Calculations on Ni-diopside (CaNiSi2O6) with r2SCAN+U yield a ΔEf of -2.88 eV atom⁻¹.
Calculations on Na2BiAsS4 (P1) with r2SCAN+rVV10 yield a ΔEf of -0.77 eV atom⁻¹.
With r2SCAN, we obtain for Nb3Si (I-4) a ΔEf of -0.45 eV atom⁻¹.
With r2SCAN, we obtain for Zr7TiN8 (Fm-3m) a ΔEf of -1.92 eV atom⁻¹.
With r2SCAN, we obtain for Li2Si2O5 (P21/c) a ΔEf of -2.80 eV atom⁻¹. Experimentally, Li2Si2O5 (phase not stated) has a formation enthalpy of -2560.9 kJ/mol (single crystal, 298.15 K, solution calorimetry).
Calculations on In2BiP (I-42d) with r2SCAN+rVV10 yield a ΔEf of -0.16 eV atom⁻¹.
With optB86b-vdW, we obtain for Rb3O (P-3m1) a ΔEf of -0.73 eV atom⁻¹.
Calculations on MnGe3O8 (Cmmm) with HSE06 yield a ΔEf of -1.68 eV atom⁻¹.
Calculations on WSeS (P-3m1) with HSE06+D3 yield a ΔEf of -0.76 eV atom⁻¹.
Calculations on MoTc2 (P-3m1) with r2SCAN+rVV10 yield a ΔEf of 0.11 eV atom⁻¹.
With rev-vdW-DF2, we obtain for HfSe5 (Pmmn) a ΔEf of -0.66 eV atom⁻¹.
With r2SCAN, we obtain for half-Heusler LiAlGe a ΔEf of -0.36 eV atom⁻¹.
With r2SCAN, we obtain for YGe2Si6O (R-3m) a ΔEf of -0.71 eV atom⁻¹.
Calculations on cinnabar-type mercury(II) selenide (P3_221) with r2SCAN+rVV10 yield a ΔEf of -0.25 eV atom⁻¹. As measured, HgSe (α, F-43m) has a formation enthalpy of -58 kJ/mol (298 K, average of high-temperature measurements, third law vapour pressure).
Calculations on spinel Co3Se4 (Fd-3m) with r2SCAN yield a ΔEf of -0.34 eV atom⁻¹. In experiments on Co0.75Se (alloy), the formation enthalpy is -54.5 kJ/mol (298.15 K, recalculated from high-temperature measurements).
With r2SCAN, we obtain for Sc4Si7 (P-6m2) a ΔEf of -0.57 eV atom⁻¹.
Calculations on Ca2HgCdS4 (R-3m) with r2SCAN+rVV10 yield a ΔEf of -1.41 eV atom⁻¹.
Calculations on Lu3As2Se (Immm) with r2SCAN+rVV10 yield a ΔEf of -1.82 eV atom⁻¹.
With HSE06+D3, we obtain for InS (R-3m) a ΔEf of -0.63 eV atom⁻¹. In the lab, InS (Pnnm) shows a formation enthalpy of -0.7157 eV/atom (298.15 K).
Calculations on Be2GeSe4 (I-4) with r2SCAN+rVV10 yield a ΔEf of -0.63 eV atom⁻¹.
With r2SCAN+rVV10, we obtain for NaLiPdH6 (F-43m) a ΔEf of -0.23 eV atom⁻¹.
Calculations on Lu4GeAs3 (Pm-3m) with r2SCAN yield a ΔEf of -1.43 eV atom⁻¹.
Calculations on Ti5MoB4C2N2 (R-3m) with r2SCAN yield a ΔEf of -1.16 eV atom⁻¹.
Calculations on GeSiAs2 (Cm) with r2SCAN yield a ΔEf of -0.07 eV atom⁻¹.